First-principles data

When Ti4InSiC2 (space group P-6m2, No. 187) is calculated with DFT (r2SCAN), the compression modulus is 153 GPa.
We ran DFT (r2SCAN) on SrHfTaIr2 (space group I-4m2, No. 119) and found that its resistivity–mean free path product along the worst axis is 22.5 ×10⁻¹⁶ Ω m².
We ran hybrid DFT (HSE06) on PtC10N2H8Cl2F2 (space group P-1, No. 2) and found that its theoretical band gap is 3.68 eV.
When Cs2Bi2PuS6 (space group C2/m) is calculated with r2SCAN+rVV10, the formation energy is -1.18 eV per atom.